DFT results

We ran r2SCAN+rVV10 on the clean Ni(111) surface after uptake of 14.4 Cl atoms/nm² (surface area of 0.62 nm² per cell) (remark: a rebuilt layer, which a real surface needn't reach; from a provisional projection; its electronic state is in doubt) and found that its mean Ni–Ni back-bond ICOHP before modification (intact bonds, lifted surface Ni bonded to 5 added Cl) is -1.15 eV and its ICOHP_avg of the unbroken back bonds to Ni following modification (raised surface Ni bearing 5 added Cl) is -0.19 eV.